amorphous In-Ga-Zn oxide (In:Ga:Zn = 3:2:1), In atom (bonded to 6 O at 2.04 to 2.44 Å), defect-free, quenched sample 7 / r²SCAN (remark: such values missed their lab check, which had only other elements; a learned potential made the glass) / QCC C_Q for In-115 -324 MHz / EFG asymmetry parameter η 0.39
amorphous indium zinc oxide with an atomic In:Zn ratio of 5:1, In atom (bonded to 5 O; 2.50 Å from the defect) at an O vacancy holding two H (charge 0; as two H on metals; the missing O was bonded to 3 In; nearest metals In at 1.8 Å, In at 2.3 Å, In at 2.4 Å, In at 3.1 Å and In at 3.3 Å) / HSE06 on r2SCAN geometries (remark: such values missed their lab check, which had only other elements; a learned potential made the glass) / QCC C_Q for In-115 -177 MHz
amorphous In2O3 (a-In2O3), In atom (bonded to 5 O at 2.07 to 2.37 Å), defect-free, quenched sample 5 / r²SCAN (remark: such values missed their lab check, which had only other elements; a learned potential made the glass) / QCC C_Q for In-115 -203 MHz / EFG asymmetry parameter η 0.38
amorphous indium zinc oxide with an atomic In:Zn ratio of 1:1, In atom (bonded to 6 O at 2.10 to 2.28 Å), defect-free, quenched sample 6 / HSE06 on r2SCAN geometries (remark: such values missed their lab check, which had only other elements; a learned potential made the glass) / QCC C_Q for In-115 151 MHz
amorphous indium gallium zinc oxide with an atomic ratio of In:Ga:Zn = 2:1:3, In atom (bonded to 5 O; 3.55 Å from the defect) at an O vacancy holding one H (charge -1; as H on metal; the missing O was bonded to 1 In and 3 Zn; nearest metals Zn at 2.0 Å, Zn at 2.2 Å, In at 2.2 Å, Zn at 2.4 Å and Zn at 3.2 Å) / r²SCAN (remark: such values missed their lab check, which had only other elements; a learned potential made the glass; it may ionize in a larger cell; metals trap two of the electrons, and in HSE06 such forms are almost never as stable as charge +1) / QCC C_Q for In-115 141 MHz / EFG asymmetry parameter η 0.84
amorphous indium gallium oxide with an atomic In:Ga ratio of 2:1, In atom (bonded to 6 O; 3.53 Å from the defect) at an O vacancy holding one H (charge +1; as H on metal; the missing O was bonded to 2 In and 1 Ga; nearest metals Ga at 1.9 Å, In at 2.1 Å, In at 2.7 Å, In at 3.3 Å and In at 3.5 Å) / LAK on r2SCAN geometries (remark: such values missed their lab check, which had only other elements; a learned potential made the glass) / QCC C_Q for In-115 100 MHz
amorphous indium zinc oxide with an atomic In:Zn ratio of 2:1, In atom (bonded to 6 O; 3.76 Å from the defect) at interstitial H (charge +1; as a hydroxyl; nearest metals Zn at 2.4 Å, Zn at 2.5 Å, In at 2.6 Å, Zn at 2.6 Å and Zn at 3.0 Å) / r²SCAN (remark: such values missed their lab check, which had only other elements; a learned potential made the glass) / QCC C_Q for In-115 55 MHz / EFG asymmetry parameter η 0.66
amorphous indium gallium zinc oxide with an atomic ratio of In:Ga:Zn = 5:1:3, In atom (bonded to 5 O at 2.05 to 2.57 Å), defect-free, quenched sample 5 / r²SCAN (remark: such values missed their lab check, which had only other elements; a learned potential made the glass; the sign means little, as η is near 1) / QCC C_Q for In-115 331 MHz / EFG asymmetry parameter η 0.99
amorphous In-Ga-Zn oxide (In:Ga:Zn = 10:1:1), In atom (bonded to 6 O; 3.97 Å from the defect) at interstitial H (charge -1; as a hydroxyl; nearest metals In at 2.5 Å, In at 2.7 Å, In at 2.8 Å, Ga at 2.8 Å and Ga at 2.9 Å) / LAK on r2SCAN geometries (remark: such values missed their lab check, which had only other elements; a learned potential made the glass; it may ionize in a larger cell; metals trap two of the electrons, and in HSE06 such forms are almost never as stable as charge +1) / QCC C_Q for In-115 -195 MHz
amorphous InGaZnO4 cooled from the melt at 3 K/ps, In atom (bonded to 5 O; 3.64 Å from the defect) at interstitial H (charge +1; as a hydroxyl; nearest metals Zn at 2.3 Å, Zn at 2.4 Å, Zn at 2.5 Å, Ga at 2.6 Å and In at 2.9 Å) / LAK on r2SCAN geometries (remark: such values missed their lab check, which had only other elements; a learned potential made the glass; includes a lasting rearrangement of the glass) / QCC C_Q for In-115 -251 MHz
amorphous indium zinc oxide with an atomic In:Zn ratio of 1:5, In atom (with a share of the trapped electrons; neighbours O at 2.13, 2.29 and 2.35 Å; nearest metal Zn at 2.95 Å; 1.5 Å from the defect) at an O vacancy (charge 0; the missing O was bonded to 2 In and 2 Zn; nearest metals In at 1.5 Å, Zn at 2.0 Å, In at 2.5 Å, Zn at 2.5 Å and Zn at 3.3 Å) / HSE06 on r2SCAN geometries (remark: such values missed their lab check, which had only other elements; a learned potential made the glass; includes a lasting rearrangement of the glass) / QCC C_Q for In-115 -369 MHz / EFG asymmetry parameter η 0.42
amorphous In-Ga oxide (In:Ga = 1:2), In atom (bonded to 6 O; to 5 O without the defect; 3.98 Å from the defect) at an O vacancy (charge +2; the missing O was bonded to 1 In and 2 Ga; nearest metals In at 2.1 Å, Ga at 2.2 Å, Ga at 2.4 Å, Ga at 3.0 Å and Ga at 3.7 Å) / r²SCAN (remark: such values missed their lab check, which had only other elements; a learned potential made the glass; includes a lasting rearrangement of the glass) / QCC C_Q for In-115 -200 MHz / EFG asymmetry parameter η 0.72
amorphous indium gallium oxide with an atomic In:Ga ratio of 3:1, In atom (neighbours O at 2.06, 2.10, 2.18 and 2.29 Å; H at 1.74 Å; nearest metal In at 3.20 Å; 1.74 Å from the defect) at an O vacancy holding one H (charge -1; as H on metal; the missing O was bonded to 4 In; nearest metals In at 1.7 Å, In at 2.3 Å, In at 2.4 Å, In at 2.7 Å and In at 3.2 Å) / HSE06 on r2SCAN geometries (remark: such values missed their lab check, which had only other elements; a learned potential made the glass; it may ionize in a larger cell; metals trap two of the electrons, and in HSE06 such forms are almost never as stable as charge +1; the sign means little, as η is near 1) / QCC C_Q for In-115 -438 MHz / EFG asymmetry parameter η 0.88
amorphous indium gallium oxide with an atomic In:Ga ratio of 1:5, In atom (bonded to 5 O at 2.05 to 2.21 Å), defect-free, quenched sample 8 / r²SCAN (remark: such values missed their lab check, which had only other elements; a learned potential made the glass) / QCC C_Q for In-115 252 MHz / EFG asymmetry parameter η 0.79
amorphous indium gallium zinc oxide with an atomic ratio of In:Ga:Zn = 1:4:1, In atom (bonded to 5 O; 3.39 Å from the defect) at an O vacancy holding two H (charge 0; as two H on metals; the missing O was bonded to 1 In, 1 Ga and 1 Zn; nearest metals Zn at 2.1 Å, Ga at 2.2 Å, In at 2.6 Å, Ga at 2.8 Å and Zn at 3.1 Å) / HSE06 on r2SCAN geometries (remark: such values missed their lab check, which had only other elements; a learned potential made the glass) / QCC C_Q for In-115 332 MHz
amorphous indium gallium zinc oxide with an atomic ratio of In:Ga:Zn = 2:3:1, In atom (bonded to 5 O; to 6 O without the defect; 2.54 Å from the defect) at an O vacancy holding one H (charge -1; as H on metal; the missing O was bonded to 1 In, 2 Ga and 1 Zn; nearest metals Zn at 1.6 Å, Ga at 2.0 Å, Ga at 2.1 Å, In at 2.5 Å and Ga at 2.9 Å) / HSE06 on r2SCAN geometries (remark: such values missed their lab check, which had only other elements; a learned potential made the glass; it may ionize in a larger cell; metals trap two of the electrons, and in HSE06 such forms are almost never as stable as charge +1) / QCC C_Q for In-115 126 MHz
amorphous In-Ga-Zn oxide (In:Ga:Zn = 3:1:1), In atom (bonded to 5 O; to 6 O without the defect; 3.34 Å from the defect) at interstitial H (charge +1; as a hydroxyl; nearest metals In at 2.6 Å, In at 2.6 Å, In at 2.6 Å, Ga at 2.7 Å and In at 2.8 Å) / LAK on r2SCAN geometries (remark: such values missed their lab check, which had only other elements; a learned potential made the glass; includes a lasting rearrangement of the glass) / QCC C_Q for In-115 -322 MHz
amorphous indium zinc oxide with an atomic In:Zn ratio of 1:3, In atom (bonded to 5 O; to 6 O without the defect; 3.79 Å from the defect) at interstitial H (charge +1; as a hydroxyl; nearest metals Zn at 2.3 Å, Zn at 2.5 Å, In at 2.6 Å, In at 2.9 Å and Zn at 2.9 Å) / LAK on r2SCAN geometries (remark: such values missed their lab check, which had only other elements; a learned potential made the glass; includes a lasting rearrangement of the glass) / QCC C_Q for In-115 273 MHz
amorphous In-Ga-Zn oxide (In:Ga:Zn = 3:1:2), In atom (bonded to 6 O; 3.85 Å from the defect) at an O vacancy with one H 2.0 Å away (charge -1; as H on metal; the missing O was bonded to 3 In; the metals nearest to the vacant site are In at 1.7 Å, In at 1.7 Å, In at 2.2 Å, Ga at 3.6 Å and Ga at 3.6 Å) / LAK on r2SCAN geometries (remark: such values missed their lab check, which had only other elements; a learned potential made the glass; metals trap two of the electrons, and in HSE06 such forms are almost never as stable as charge +1) / QCC C_Q for In-115 194 MHz
amorphous indium gallium zinc oxide with an atomic ratio of In:Ga:Zn = 5:1:6, In atom (with a share of the trapped electrons; neighbours O at 2.11, 2.14, 2.20 and 2.38 Å; nearest metal Ga at 2.75 Å; 5.27 Å from the defect) at interstitial H (charge -1; as a hydroxyl; nearest metals Zn at 2.4 Å, Zn at 2.4 Å, Zn at 2.4 Å, Ga at 2.6 Å and In at 2.7 Å) / HSE06 on r2SCAN geometries (remark: such values missed their lab check, which had only other elements; a learned potential made the glass; it may ionize in a larger cell; metals trap two of the electrons, and in HSE06 such forms are almost never as stable as charge +1; includes a lasting rearrangement of the glass) / QCC C_Q for In-115 88 MHz / EFG asymmetry parameter η 0.50
amorphous indium zinc oxide with an atomic In:Zn ratio of 1:2, In atom (bonded to 5 O; 2.68 Å from the defect) (the lower in coupling of 2 such) at interstitial H (charge -1; as a hydroxyl; nearest metals Zn at 2.5 Å, Zn at 2.6 Å, Zn at 2.6 Å, In at 2.7 Å and In at 2.7 Å) / r²SCAN (remark: such values missed their lab check, which had only other elements; a learned potential made the glass; it may ionize in a larger cell; metals trap two of the electrons, and in HSE06 such forms are almost never as stable as charge +1; includes a lasting rearrangement of the glass) / QCC C_Q for In-115 246 MHz / EFG asymmetry parameter η 0.65
amorphous indium gallium zinc oxide with an atomic ratio of In:Ga:Zn = 4:1:1, In atom (bonded to 5 O; 2.14 Å from the defect) at an O vacancy with one H 3.5 Å away (charge -1; as H on metal; the missing O was bonded to 2 In and 1 Ga; the metals nearest to the vacant site are In at 1.7 Å, In at 1.8 Å, In at 2.1 Å, In at 3.0 Å and In at 3.6 Å) / r²SCAN (remark: such values missed their lab check, which had only other elements; a learned potential made the glass; it may ionize in a larger cell; metals trap two of the electrons, and in HSE06 such forms are almost never as stable as charge +1) / QCC C_Q for In-115 -201 MHz / EFG asymmetry parameter η 0.76